DFT results

In4AlAsBi4 (space group R3m)
functional: PET-MAD-S 1.6+D3(BJ) (machine-learned potential)
GH: 20.50 GPa
E_VRH: 52.88 GPa
elastic stiffness c11: 73.21 GPa
elastic stiffness c12: 28.29 GPa
elastic stiffness c13: 24.07 GPa
elastic stiffness c33: 77.60 GPa

Ca2TeCl2 (space group P-3m1)
functional: DFT (PBEsol)
GH: 16.29 GPa
E_VRH: 42.90 GPa
elastic stiffness c11: 62.91 GPa
elastic stiffness c12: 29.54 GPa
elastic stiffness c13: 34.74 GPa

AlGa4NPAs3 (space group Cm)
functional: PET-OMat-S (machine-learned potential)
GH: 46.97 GPa
E_VRH: 116.1 GPa
ω_max(Γ) of the simulation cell: 533.7 cm^-1
mixing enthalpy with respect to Cm Ga5NPAs3 and Cm Al5NPAs3: 25.62 meV atom⁻¹
Poisson's ratio (Voigt–Reuss–Hill average): 0.235
empirically estimated Vickers hardness: 7.093 GPa

Cd2HgZn3S6 (space group P3m1)
functional: Stillinger-Weber (force field)
GH: 34.29 GPa
E_VRH: 90.23 GPa
elastic stiffness c11: 135.5 GPa
elastic stiffness c12: 57.34 GPa
elastic stiffness c13: 54.24 GPa
elastic stiffness c33: 132.4 GPa

CaRuCuSi2 (space group I-4m2)
functional: MACE-MPA-0 (machine-learned potential)
GH: 50.27 GPa
E_VRH: 130.4 GPa
elastic stiffness c11: 157.4 GPa
elastic stiffness c12: 61.59 GPa
elastic stiffness c13: 90.30 GPa
elastic stiffness c33: 177.1 GPa

BaLaNb2O6 (space group P4/mmm)
functional: MACE-MPA-0 (machine-learned potential)
GH: 57.45 GPa
E_VRH: 156.1 GPa
elastic stiffness c11: 327.6 GPa
elastic stiffness c12: 115.0 GPa
elastic stiffness c13: 104.3 GPa
elastic stiffness c33: 345.9 GPa

ordered Sc0.875In0.125N (space group I4/mmm)
functional: SevenNet-l3i5+D3(BJ) (machine-learned potential)
GH: 134.5 GPa
E_VRH: 332.1 GPa
elastic stiffness c11: 390.9 GPa
elastic stiffness c12: 116.7 GPa
elastic stiffness c13: 118.1 GPa
elastic stiffness c33: 389.2 GPa

In6PAs5 (space group C222)
functional: DFT (PBEsol)
GH: 27.15 GPa
E_VRH: 70.34 GPa
Poisson's ratio (Voigt–Reuss–Hill average): 0.295
empirically estimated Vickers hardness: 4.099 GPa
vL (polycrystal): 4.136 km/s
transverse elastic wave velocity in the polycrystal: 2.229 km/s

In2Ga2SeS2Te (space group Cm)
functional: SevenNet-0+D3(BJ) (machine-learned potential)
GH: 12.74 GPa
E_VRH: 33.17 GPa
ω_max(Γ) of the simulation cell: 293.7 cm^-1
mixing enthalpy with respect to Cm In2Ga2Se3Te and Cm In2Ga2S3Te: 0.390 meV atom⁻¹
Poisson's ratio (Voigt–Reuss–Hill average): 0.302

SnPtSe4 (space group Imma)
functional: DFT (PBEsol)
GH: 22.80 GPa
E_VRH: 56.56 GPa
Poisson's ratio (Voigt–Reuss–Hill average): 0.240
vL (polycrystal): 3.094 km/s
transverse elastic wave velocity in the polycrystal: 1.809 km/s

Rb2As2Cl3F5 (space group P1)
functional: PET-MAD-S 1.6 (machine-learned potential)
GH: 3.07 GPa
E_VRH: 8.42 GPa
ω_max(Γ) of the simulation cell: 665.4 cm^-1
Poisson's ratio (Voigt–Reuss–Hill average): 0.371
vL (polycrystal): 2.308 km/s
transverse elastic wave velocity in the polycrystal: 1.045 km/s

CdNbCu4 (space group F-43m)
functional: PET-OMat-S (machine-learned potential)
GH: 46.92 GPa
E_VRH: 125.4 GPa
elastic stiffness c11: 168.6 GPa
elastic stiffness c12: 106.6 GPa
elastic stiffness c44: 61.95 GPa
Poisson's ratio (Voigt–Reuss–Hill average): 0.336

ordered Cd0.2Zn0.8Te (space group R3m)
functional: PET-OMAD-S (machine-learned potential)
GH: 20.64 GPa
E_VRH: 53.92 GPa
elastic stiffness c11: 77.23 GPa
elastic stiffness c12: 31.61 GPa
elastic stiffness c13: 28.28 GPa
elastic stiffness c33: 86.66 GPa

ordered ZnSe0.8Te0.2 (space group R3m)
functional: Stillinger-Weber (force field)
GH: 31.42 GPa
E_VRH: 82.62 GPa
elastic stiffness c11: 137.7 GPa
elastic stiffness c12: 61.76 GPa
elastic stiffness c13: 44.94 GPa
elastic stiffness c33: 102.8 GPa

ordered Hf0.5Ti0.5Ni3 (space group P-6m2)
functional: PET-OMat-S (machine-learned potential)
GH: 81.23 GPa
E_VRH: 213.2 GPa
elastic stiffness c11: 306.8 GPa
elastic stiffness c12: 136.9 GPa
elastic stiffness c13: 121.9 GPa
elastic stiffness c33: 332.5 GPa

CdHgZn2Se4 (space group Cm)
functional: PET-OMat-S (machine-learned potential)
GH: 19.58 GPa
E_VRH: 51.76 GPa
ω_max(Γ) of the simulation cell: 195.2 cm^-1
Poisson's ratio (Voigt–Reuss–Hill average): 0.322
vL (polycrystal): 3.560 km/s
transverse elastic wave velocity in the polycrystal: 1.826 km/s